Simulation summary

formula	symmetry	case	theory	remark	result
tetragonal CaNb2Ru3	#123	manganese-for-ruthenium substitution (14-fold site), 1/12 substitution	AM05	doubtful: it includes the strain energy of another functional's geometry	substitution energy 0.3 eV
BaWN3	P1	O substituting for N (site 5 of 6), 1 in 18	HSE06	doubtful: it includes the strain energy of another functional's geometry	substitution energy -3.1 eV
tetragonal Mg2LaZn4	#139	(100) facet, 6.9 Å thick film	HISS+SOC	doubtful: it includes the strain energy of another functional's geometry	surface energy 1.1 J/m2
Sc4AgCu	P4/mmm	(110) surface, 6.9 Å film	r²SCAN+D3(BJ)	-	net moment 0.2 μB/atom
monoclinic MnV2S6	#12	2D form, 2-layer slab	r²SCAN+D3(BJ)	doubtful	work function 5.6 eV
tetragonal CaAg4P2	#136	(001) facet, 6.1 Å thick film	PBEsol	-	work function 4.5 eV
InBi	P4/nmm	(101) surface, 10.4 Å film	r2SCAN	doubtful	density of states within about 0.2 eV of the Fermi level 0.231 states/eV per atom
tetragonal Co2PdCuO	#123	-	PBEsol+DMFT	-	largest lasting moment of a d shell in the paramagnet 1.356 μB; largest instantaneous moment of a d shell 1.689 μB
anti-ThCr2Si2-type Gd2BiO2	-	-	PBEsol	-	calculated band gap 0.0 eV
tetragonal HoRu2Si2	#139	(100) facet, 4.1 Å thick film	r2SCAN	-	work function 4.3 eV
orthorhombic InGa3P2As2	#38	neutral lithium at an interstitial site, cell size N_atoms = 32	HSE06	-	calculated widest gap near the Fermi level 1.274 eV; calculated gap between filled and empty levels 0.000 eV
tetragonal MnPd9Ni2	#123	-	PBEsol	-	density of states within about 0.4 eV of the Fermi level 1.354 states/eV per atom; spin polarisation near the Fermi level -25.64 %; largest spin moment on one atom 3.894 μB
gamma-Ti3O5	#15	beryllium-for-oxygen substitution (site 1 of 3), 1/20 substitution	r2SCAN	-	density of states within about 0.4 eV of the Fermi level 0.519 states/eV per atom
Li2IrCl6	R-3	-	LDA	-	density of states within about 0.4 eV of the Fermi level 0.650 states/eV per atom; spin polarisation near the Fermi level -15.90 %; largest spin moment on one atom 0.334 μB
Ca2RhNi3Sb4	C222	Pd substituting for Ni (4-fold site), 1 in 9	MACE-MPA-0 (machine-learned potential)	-	substitution energy -0.8 eV
Ti3Te4	-	(110) film, about 7 Å thick, with Se for the outermost Te	PBEsol	-	mean distance to the nearest neighbour 2.581 Å; height between the outermost atoms 6.127 Å; distance from a replaced site to the nearest atom of the rest of the film 2.495 Å
Cd3ZnSTe3	Amm2	neutral Zn vacancy, 32-atom cell	SOGGA	-	calculated widest gap near the Fermi level 0.621 eV; calculated gap between filled and empty levels 0.000 eV
orthorhombic AuCu2Zn	#25	indium-for-zinc substitution, 1/8 substitution	PBEsol	-	substitution energy 0.5 eV
tetragonal ScPt2Zn	#119	-	PBEsol	-	density of states within about 0.2 eV of the Fermi level 0.335 states/eV per atom; mean Fermi velocity 5.785 10⁵ m/s; shear modulus (Hill average) 55.32 GPa; Young's modulus (Hill average) 150.2 GPa; elastic constant C11 229.0 GPa; elastic constant C12 168.6 GPa
hexagonal Mg6ZnIn2	#189	-	r2SCAN	-	lattice constant a 8.078 Å; lattice constant c 3.416 Å
monoclinic MgCd2Zn5O8	#6	neutral cadmium on the zinc site (site 5 of 5), 32-atom host supercell, chemical potentials taken from the elemental phases	r²SCAN+D3(BJ)	doubtful: it includes the strain energy of another functional's geometry	defect formation energy 0.9 eV
MoRu2Ni	P4/mmm	neutral Ni vacancy, 32-atom cell, from the pure elements	AM05	doubtful: it includes the strain energy of another functional's geometry	defect formation energy 3.2 eV
monoclinic ScAl2N3	#8	carbon-for-nitrogen substitution (site 2 of 6), dopant: C, 16.7%	WC	doubtful	net spin moment of the cell 0.190 μB; largest spin moment on one atom 0.068 μB
monoclinic AuI	#12	2D form, 4-layer slab	MS0	-	mean electron mass 1.08 m_e